First-principles data

HSE06 run on AgPSe3 (No. 12) finished: calculated smallest direct band-gap energy Eg,dir = 1.73 eV, bandgap calculated with spin–orbit coupling (SOC) = 1.52 eV
r²SCAN run on PbTl3Sr4 (No. 139) finished: density of states at the Fermi energy including spin-orbit interaction = 0.51 per eV per atom
r²SCAN run on Y2Ti2Fe15 (R-3m) finished: worst-axis ρ0λ = 22.8 ×10⁻¹⁶ Ω m², degree of spin polarization of the current = 64 %
r2SCAN+rVV10 run on C9H6N6 (P-1) finished: elastic modulus c45 = 4.6 GPa, elastic modulus c46 = -1.2 GPa, elastic modulus c56 = -2.0 GPa
r²SCAN run on Ca2YPt (P4mm) finished: density of states at the Fermi energy including spin-orbit interaction = 0.63 per eV per atom, cohesive energy including spin-orbit coupling = 3.93 eV per atom
HSE06 run on VCoKS3 (No. 11) finished: calculated smallest direct band-gap energy Eg,dir = 1.63 eV
r²SCAN run on SrMg9Ag3 (C2/m) finished: worst-axis ρ0λ = 15.5 ×10⁻¹⁶ Ω m²
r²SCAN run on InZnIrBa (No. 160) finished: modulus of rigidity = 17.2 GPa, E = 46.9 GPa, ν = 0.36, crystallographic density Dx = 8.09 g/cm^3, hydrostatic bulk modulus = 55.3 GPa, universal anisotropy index A^U = 0.53
r2SCAN+rVV10 run on BiCeNSe2 (No. 129) finished: volume = 23.9 Å3/atom
r2SCAN+rVV10 run on La6As2PTe3 (No. 12) finished: La 5d projected DOS at the Fermi level (states/eV per La atom) = 0.66, La 4f projected DOS at the Fermi level (states/eV per La atom) = 0.094, As 4s projected DOS at the Fermi level (states/eV per As atom) = 0.002, As 4p projected DOS at the Fermi level (states/eV per As atom) = 0.063, P 3p projected DOS at the Fermi level (states/eV per P atom) = 0.049, Te 5s projected DOS at the Fermi level (states/eV per Te atom) = 0.002
r²SCAN run on RhNi2Mg8 (No. 12) finished: incompressibility = 66 GPa
r²SCAN run on ZnHf4C2Sb (No. 187) finished: ⟨q_Bader⟩(Hf) = 1.66 e, ⟨q_Bader⟩(Zn) = -1.07 e, ⟨q_Bader⟩(C) = -2.27 e, ⟨q_Bader⟩(Sb) = -1.03 e
r2SCAN shifted to the HSE06 gap run on ZrInAgS4 (No. 74) finished: calculated E_onset − Eg = 0.16 eV, lowest photon energy with direct absorption coefficient α_dir ≥ 10 μm⁻¹ = 2.33 eV, coefficient of direct absorption for 589 nm light = 5.4 per μm, η_max of an ideal 0.5 μm thick solar cell (direct transitions only) = 26.8 %
r2SCAN+rVV10 run on Ba2Pd4InBi3 (P-4m2) finished: bandgap calculated with spin–orbit coupling (SOC) = 0.00 eV
r2SCAN+U run on Mo2MgO4 (No. 8) finished: per-atom electron population of the occupied Mo(4d) states = 4.1, VBM-referenced center of mass of the occupied Mo 4d partial DOS = -3.48 eV, per-atom electron population of the occupied O(2p) states = 5.1, VBM-referenced center of mass of the occupied O 2p partial DOS = -4.53 eV
r²SCAN run on In2Au5Ba (No. 71) finished: per-atom electron population of the occupied Ba(5p) states = 6.0, normalized first moment of the occupied Ba 5p projected density of states about EF = -13.67 eV, per-atom electron population of the occupied Au(5d) states = 9.7, normalized first moment of the occupied Au 5d projected density of states about EF = -4.41 eV, per-atom electron population of the occupied In(5s) states = 1.5, normalized first moment of the occupied In 5s projected density of states about EF = -5.59 eV